[MS2] AlB2-type manganese diboride: density of states within about 0.4 eV of the Fermi level = 0.180 states/eV per atom, largest spin moment on one atom = 2.789 μB [expt.: ordered moment = 2.6 μB (for Mn, 77 K)]
[r²SCAN] YNi2GeAs [Fmm2]: density of states within about 0.4 eV of the Fermi level = 0.501 states/eV per atom
[LDA] ordered SrScIn0.75Ga0.25 [I4mm], uniaxial [110] strain of +1%: density of states within about 0.4 eV of the Fermi level = 0.795 states/eV per atom
[r²SCAN] copper(II) cyanamide (CuCN2) [Cmcm] (remark: doubtful: a missing or small moment may come from starting with too little spin, or none): density of states within about 0.4 eV of the Fermi level = 0.494 states/eV per atom
[r²SCAN] ordered Ta0.5Nb0.5PtZn4 [C2/m]: density of states within about 0.4 eV of the Fermi level = 0.520 states/eV per atom
[HSE06] Sc5Nb2O12 [C2/m], -0.5% biaxial strain in the (100) plane: density of states within about 0.4 eV of the Fermi level = 0.048 states/eV per atom, energy relative to the unstrained cell = 0.473 meV/atom, mean in-plane stress, positive in tension = -1.338 GPa
[r2SCAN+SOC] Zr3CuAu2Ga3Sn3 [P-1]: density of states within about 0.4 eV of the Fermi level = 0.380 states/eV per atom
[HSE03] LaTaNbRu3 [I4/mmm]: density of states within about 0.4 eV of the Fermi level = 0.486 states/eV per atom
[optB88-vdW] Co2Ni3Cu [P4/mmm]: density of states within about 0.4 eV of the Fermi level = 1.084 states/eV per atom, spin polarisation near the Fermi level = -60.18 %, largest spin moment on one atom = 1.646 μB
[PBEsol+SOC] Y2VFeO2Se4 [C2/m]: density of states within about 0.4 eV of the Fermi level = 0.720 states/eV per atom, largest spin moment on one atom = 1.489 μB, largest orbital moment on one atom, in size = 0.108 μB, energy of mixing from YVOSe2 and YFeOSe2 in the C2/m structure = -42.05 meV/atom
[HSE06] C14 Be2Mo [P6_3/mmc]: density of states within about 0.4 eV of the Fermi level = 0.218 states/eV per atom
[GFN1-xTB (tight binding)] ZrTi2SnS8 [P2/m], +1.5% biaxial strain parallel to (001), zero out-of-plane strain (remark: doubtful: it relaxed to a cell whose proportions differ from the given one's by over 8%): density of states within about 0.4 eV of the Fermi level = 0.952 states/eV per atom, energy relative to the unstrained cell = 3.502 meV/atom, mean in-plane stress, positive in tension = 1.986 GPa
[PBEsol] Gd3ZrO [P-4m2], -1.5% uniaxial strain along [001]: density of states within about 0.4 eV of the Fermi level = 1.056 states/eV per atom, highest zone-centre vibration of the computed cell = 411.7 cm⁻¹, largest spin moment on one atom = 6.948 μB, energy relative to the unstrained cell = 1.228 meV/atom, uniaxial stress, positive in tension = -1.266 GPa
[r²SCAN] ordered Sr2.5Ca0.5Ag2Zn [C2/m]: density of states within about 0.4 eV of the Fermi level = 0.730 states/eV per atom
[HSE06] Zr2WN3 [C2/m]: density of states within about 0.4 eV of the Fermi level = 0.279 states/eV per atom
[vdW-DF3-opt2] Ta2CuAgAl2 [C2/m]: density of states within about 0.4 eV of the Fermi level = 0.577 states/eV per atom